pristine Ge(100) in the p(2×2) buckled-dimer reconstruction after an uptake of 15.6 F atoms nm⁻², recoil ejection of GeF3 from the surface, outward momentum normal to the surface imparted to the entire GeF3 moiety, attached via 1 Ge–Ge bond with its Ge lying 1.12 Å beneath the topmost atom, 1.28 nm² simulation cell, 0 K by r2SCAN molecular dynamics (remark: not checked against measurements) -> outward translational energy of desorbed GeF3 (estimated, 3.807 eV recoil) 0.20 eV, outward translational energy of desorbed GeF3 (estimated, 4.287 eV recoil) 0.76 eV